Crystal & Theory & Remark & Helper-assisted transition-state energy on nitride [eV] & Helper-mediated fraction of the overall rate on nitride & Saddle-point energy on oxide with the helper molecule [eV] & log10 of the nitride etching rate in nm min⁻¹ & log10 of the selectivity ratio in favor of nitride \\
\hline
HF with added CF₃CO₂H (10000 Pa, 250 °C) & PBE-D3 & the pressure is the additive's, beside 1,000 Pa of HF & -0.64 & 0.93 & 0.03 & 0.63 & 4.09 \\